Compound & Symmetry & Theory & Remark & Energy of mixing from Sn2GeSiO8 and Hf2GeSiO8 in the C2 structure [meV/atom] \\
\hline
SnHfGeSiO$_8$ & C2 & DFT (r2SCAN) & doubtful: it includes the strain energy of another functional's geometry & 13.47 \\